First-principles data

When the elementary step *Al(N(CH3)2)2F → *Al(N(CH3)2)F + *N(CH3)2 over the Al-terminated RuAl (100) facet is calculated with rev-vdW-DF2, the Al-N distance in the transition state (breaking bond) is 3.09 Å, the magnitude of the transition state's imaginary frequency (rigid slab) is 150 cm-1, the net Bader charge on the adsorbate in the transition state is -0.54 e and the zero-point correction to the forward barrier is -0.05 eV.